Calculated properties

With r2SCAN+rVV10, we obtain for an SnS-type monolayer of SnS (at +2% strain along the armchair axis with the other axis held, relaxed from a polar start) (remark: not checked against measurements) a 2D stress along the armchair axis (positive if tensile) of 0.28 N/m and a 2D stress along the zigzag axis (positive if tensile) of 0.32 N/m.

With r2SCAN+rVV10, we obtain for 2D GeS (monolayer, SnS prototype) (under +2% biaxial strain, relaxed from a polar initial structure) (remark: not checked against measurements) a 2D stress along the armchair axis (positive if tensile) of 0.67 N/m and a 2D stress along the zigzag axis (positive if tensile) of 1.31 N/m.

Calculations on 2D SnTe (monolayer, SnS prototype) (under -2% uniaxial strain along the armchair direction, zigzag lattice constant fixed, relaxed from a polar initial structure) with r2SCAN (remark: not checked against measurements) yield a 2D stress along the armchair axis (positive if tensile) of -0.40 N/m and a 2D stress along the zigzag axis (positive if tensile) of -0.34 N/m.

Calculations on 2D GeSe (monolayer, SnS prototype) (under +1% biaxial strain, relaxed from a polar initial structure) with r2SCAN (remark: not checked against measurements) yield a 2D stress along the armchair axis (positive if tensile) of 0.30 N/m and a 2D stress along the zigzag axis (positive if tensile) of 0.60 N/m.